DFT (PBEsol) predicts that grain boundary diffusion of Ti along the Σ5 (210)[001] symmetric tilt grain boundary in fcc Ir (remark: the same calculation in r2SCAN missed its lab check) has a migration barrier of the pair of substitutional Ti and a vacancy on Ir sites (along [001]) of 1.79 eV, a migration barrier of the pair of substitutional Ti and a vacancy on Ir sites (along [1-20]) of 1.98 eV, a migration barrier of the Ti interstitial or interstitialcy (along [001]) of 1.61 eV and a migration barrier of the Ti interstitial or interstitialcy (along [1-20]) of 1.90 eV.